DFT results

K3Sc(PO4)2 (space group P-3m1, #164) by r²SCAN+rVV10 -> energy of the next band above the CBM at the same k-point, relative to the CBM 0.21 eV, minimum splitting between the top two valence bands near the VBM 0.00 eV, lowest hole effective mass in any crystal direction 3.13 m_e, mh* along the heaviest direction 5.86 m_e, magnitude of the exchange splitting of the valence band edge 0.00 eV, vertical energy spacing from the valence band edge to the next band below 0.00 eV
Cu2ZnSiTe2S2 (space group Fmm2, #42) by r2SCAN meta-GGA -> energy of the next band above the CBM at the same k-point, relative to the CBM 1.74 eV, minimum splitting between the top two valence bands near the VBM 0.74 eV, lowest hole effective mass in any crystal direction 0.21 m_e, mh* along the heaviest direction 3.11 m_e, magnitude of the exchange splitting of the valence band edge 0.00 eV, vertical energy spacing from the valence band edge to the next band below 0.82 eV
CdZn2O3 (space group Cmc21, #36) by r2SCAN meta-GGA -> energy of the next band above the CBM at the same k-point, relative to the CBM 4.41 eV, minimum splitting between the top two valence bands near the VBM 0.00 eV, lowest hole effective mass in any crystal direction 1.50 m_e, mh* along the heaviest direction 2.68 m_e, magnitude of the exchange splitting of the valence band edge 0.00 eV, vertical energy spacing from the valence band edge to the next band below 0.01 eV
MgZrO3 (space group R3c) by r²SCAN+rVV10 -> energy of the next band above the CBM at the same k-point, relative to the CBM 0.21 eV, minimum splitting between the top two valence bands near the VBM 0.00 eV, lowest hole effective mass in any crystal direction 3.89 m_e, mh* along the heaviest direction 6.39 m_e, magnitude of the exchange splitting of the valence band edge 0.00 eV, vertical energy spacing from the valence band edge to the next band below 0.12 eV
ZnTiNb2O8 (space group C2/c, #15) by r²SCAN+rVV10 -> energy of the next band above the CBM at the same k-point, relative to the CBM 0.04 eV, minimum splitting between the top two valence bands near the VBM 0.00 eV, lowest hole effective mass in any crystal direction 1.91 m_e, mh* along the heaviest direction 3.00 m_e, magnitude of the exchange splitting of the valence band edge 0.00 eV, vertical energy spacing from the valence band edge to the next band below 0.13 eV
Ba3(AsO4)2 (space group R-3m, #166) by r2SCAN meta-GGA -> energy of the next band above the CBM at the same k-point, relative to the CBM 0.78 eV, minimum splitting between the top two valence bands near the VBM 0.00 eV, lowest hole effective mass in any crystal direction 2.10 m_e, mh* along the heaviest direction 6.74 m_e, magnitude of the exchange splitting of the valence band edge 0.00 eV, vertical energy spacing from the valence band edge to the next band below 0.00 eV
HfGeO4 (space group I41/a, #88) by r2SCAN meta-GGA -> energy of the next band above the CBM at the same k-point, relative to the CBM 0.80 eV, minimum splitting between the top two valence bands near the VBM 0.00 eV, lowest hole effective mass in any crystal direction 2.29 m_e, mh* along the heaviest direction 29.14 m_e, magnitude of the exchange splitting of the valence band edge 0.00 eV, vertical energy spacing from the valence band edge to the next band below 0.00 eV
Na2AgSb (space group Cmcm) by r²SCAN+rVV10 -> energy of the next band above the CBM at the same k-point, relative to the CBM 0.06 eV, minimum splitting between the top two valence bands near the VBM 0.22 eV, lowest hole effective mass in any crystal direction 0.39 m_e, mh* along the heaviest direction 1.33 m_e, magnitude of the exchange splitting of the valence band edge 0.00 eV, vertical energy spacing from the valence band edge to the next band below 0.61 eV
olivine Cd2GeO4 by r²SCAN+rVV10 -> energy of the next band above the CBM at the same k-point, relative to the CBM 2.16 eV, minimum splitting between the top two valence bands near the VBM 0.00 eV, lowest hole effective mass in any crystal direction 1.10 m_e, mh* along the heaviest direction 6.63 m_e, magnitude of the exchange splitting of the valence band edge 0.00 eV, vertical energy spacing from the valence band edge to the next band below 0.06 eV
TbCl2F (space group C2/c, #15) by r2SCAN meta-GGA -> energy of the next band above the CBM at the same k-point, relative to the CBM 0.63 eV, minimum splitting between the top two valence bands near the VBM 0.05 eV, lowest hole effective mass in any crystal direction 0.80 m_e, mh* along the heaviest direction 12.06 m_e, magnitude of the exchange splitting of the valence band edge 0.00 eV, vertical energy spacing from the valence band edge to the next band below 0.22 eV
CuMg2InS4 (space group I-42m, #121) by r2SCAN meta-GGA -> energy of the next band above the CBM at the same k-point, relative to the CBM 1.22 eV, minimum splitting between the top two valence bands near the VBM 0.00 eV, lowest hole effective mass in any crystal direction 1.81 m_e, mh* along the heaviest direction 4.21 m_e, magnitude of the exchange splitting of the valence band edge 0.00 eV, vertical energy spacing from the valence band edge to the next band below 0.00 eV
SrSiN2 (space group P21/c, #14) by r2SCAN meta-GGA -> energy of the next band above the CBM at the same k-point, relative to the CBM 0.69 eV, minimum splitting between the top two valence bands near the VBM 0.13 eV, lowest hole effective mass in any crystal direction 0.81 m_e, mh* along the heaviest direction 7.60 m_e, magnitude of the exchange splitting of the valence band edge 0.00 eV, vertical energy spacing from the valence band edge to the next band below 0.31 eV